DFT results

DFT (r2SCAN) run on cubic NaS₈Ti₄(2 1 0) slab in F-43m finished: work function = 5.46 eV
DFT (r2SCAN) run on tetragonal Hf₂OsSi₂(1 0 0) slab in P4/mbm finished: work function = 4.19 eV
DFT (r2SCAN) run on tetragonal Nb₂O₆Ta(0 0 1) slab in P4₂/mnm finished: work function = 3.17 eV
DFT (r2SCAN) run on monoclinic As₂W(1 0 -1) slab in C2/m finished: work function = 5.09 eV
DFT (r2SCAN) run on Ta10Ni2Rh3 in Pnnm, (301) surface, no spin finished: work function = 3.94 eV
DFT (r2SCAN) run on rhombohedral OsW₃Zr₂(10-17) slab in R-3m finished: work function = 3.88 eV
DFT (PBEsol) run on VMo in Pm-3m, (110) surface finished: work function = 4.70 eV
r2SCAN+rVV10 run on monoclinic Co₂RuSc₈(1 1 -1) slab in C2/m, treated as non-magnetic finished: work function = 2.91 eV
DFT (r2SCAN) run on tetragonal AlNi₅Se(0 0 1) slab in P4/mmm, treated as non-magnetic finished: work function = 4.64 eV
DFT (r2SCAN) run on tetragonal Al₂Fe₂Os₂TiW(1 0 2) slab in I-42d, treated as non-magnetic finished: work function = 4.75 eV
r2SCAN+rVV10 run on hexagonal BeN₂W(10-10) slab in P6₃mc finished: work function = 4.22 eV
r2SCAN+rVV10 run on orthorhombic AsSc₂Si(0 1 0) slab in Cmcm finished: work function = 4.36 eV
DFT (r2SCAN) run on ScCo3Al6Si2 in P6/mmm, (10-11) surface finished: work function = 4.08 eV
r2SCAN+rVV10 run on rhombohedral Hf₂InS₆Zr(0001) slab in R-3 finished: work function = 4.09 eV
DFT (r2SCAN) run on orthorhombic B₂LuMn(1 0 0) slab in Pnma finished: work function = 4.18 eV
r2SCAN+rVV10 run on tetragonal Ag₂SbY₅(0 0 1) slab in I4/mcm finished: work function = 3.67 eV
DFT (r2SCAN) run on orthorhombic B₇CMn₂Y₂(1 4 0) slab in Pmc2₁ finished: work function = 3.71 eV
DFT (r2SCAN) run on orthorhombic Ga₃Pt₅(2 0 1) slab in Pbam finished: work function = 5.07 eV
DFT (r2SCAN) run on hexagonal C₂TaW(10-12) slab in P6₃/mmc finished: work function = 4.74 eV
DFT (r2SCAN) run on orthorhombic Ca₂HfO₈Sc₃(0 1 0) slab in Pmn2₁ finished: work function = 3.41 eV
DFT (r2SCAN) run on tetragonal Ni₃SiZn₂(1 0 2) slab in P4/mmm, treated as non-magnetic finished: work function = 4.52 eV
DFT (r2SCAN) run on hexagonal Al₉Ir₂La(10-11) slab in P6/mmm finished: work function = 3.85 eV
DFT (r2SCAN) run on orthorhombic CoSb₂Sc₃(1 0 1) slab in Pnma finished: work function = 3.25 eV
DFT (r2SCAN) run on Ta5C4H in I4/m, (001) surface finished: work function = 3.52 eV
DFT (r2SCAN) run on Nb3Ir2B4 in Immm, (170) surface finished: work function = 4.61 eV
DFT (r2SCAN) run on tetragonal Hf₂NPd(1 1 2) slab in P4/nmm finished: work function = 3.57 eV
DFT (r2SCAN) run on trigonal LaNi₂PaSi₂(10-13) slab in P-3m1, treated as non-magnetic finished: work function = 3.00 eV
DFT (r2SCAN) run on cubic NiSc(2 2 1) slab in Pm-3m, treated as non-magnetic finished: work function = 3.37 eV
DFT (r2SCAN) run on trigonal BHfPb(0001) slab in P-3m1 finished: work function = 4.63 eV
DFT (r2SCAN) run on orthorhombic AlNiPd₄(0 1 0) slab in Cmmm finished: work function = 4.75 eV
DFT (r2SCAN) run on monoclinic Al₃W(1 1 9) slab in C2/m finished: work function = 4.42 eV
DFT (r2SCAN) run on tetragonal Sb₂Ti(2 1 1) slab in I4/mcm finished: work function = 4.42 eV